Sc2Fe2Ga2C (C2/m, #12) | r2SCAN | ΔHf: -0.46 eV atom⁻¹
MgPt7Ge2 (I4/mmm, #139) | r2SCAN | ΔHf: -0.51 eV atom⁻¹
KNpS3 (Pm-3m, #221) | r2SCAN+rVV10 | ΔHf: -1.46 eV atom⁻¹
Ca2CrHfO6 (P21/c) | r2SCAN+U | ΔHf: -3.17 eV atom⁻¹
La3Rh2Zn9 (Immm, #71) | r2SCAN | ΔHf: -0.44 eV atom⁻¹
NiPd(NH3)4(C2O4)2·4H2O (I222, #23) | r2SCAN+U+rVV10 | ΔHf: -0.89 eV atom⁻¹
ZrPt9Sb2 (P4/mmm, #123) | r2SCAN | ΔHf: -0.45 eV atom⁻¹
La2Fe2Al2C (C2/m, #12) | r2SCAN | ΔHf: -0.22 eV atom⁻¹
C4H14Cl2N2Pd (P2_1/c, #14) | r2SCAN+rVV10 | ΔHf: -0.31 eV atom⁻¹
Y2Ir2In3 (C2/m) | r2SCAN | ΔHf: -0.71 eV atom⁻¹
CrTeS4 (P2/m) | r2SCAN+rVV10 | ΔHf: -0.39 eV atom⁻¹
GdAt3 (R-3) | r2SCAN+rVV10 | ΔHf: -1.31 eV atom⁻¹
K4BiNp3O12 (C2/m) | r2SCAN | ΔHf: -2.66 eV atom⁻¹
Y2NiRh2 (Immm, #71) | r2SCAN | ΔHf: -0.66 eV atom⁻¹
LaPdGe2 (Immm, #71) | r2SCAN | ΔHf: -0.85 eV atom⁻¹
Cs6AuH2Br3 (C2/m, #12) | r2SCAN+rVV10 | ΔHf: -1.12 eV atom⁻¹
La2CuAl (Imm2, #44) | r2SCAN | ΔHf: -0.27 eV atom⁻¹
Rb3HgGe2Br9 (P-3m1) | r2SCAN+rVV10 | ΔHf: -1.14 eV atom⁻¹
MgRh4Zn7 (P-1) | r2SCAN | ΔHf: -0.33 eV atom⁻¹
Y2Pd4Zn5 (Fmmm, #69) | r2SCAN | ΔHf: -0.64 eV atom⁻¹
CaLaPt2 (Fm-3m) | r2SCAN | ΔHf: -1.09 eV atom⁻¹
SrAl2Si2 (P6_3/mmc, #194) | r2SCAN | ΔHf: -0.34 eV atom⁻¹
Pd3Bi2Sb2 (C2/m, #12) | r2SCAN | ΔHf: -0.25 eV atom⁻¹
VSiSb (P4/nmm) | r2SCAN | ΔHf: -0.29 eV atom⁻¹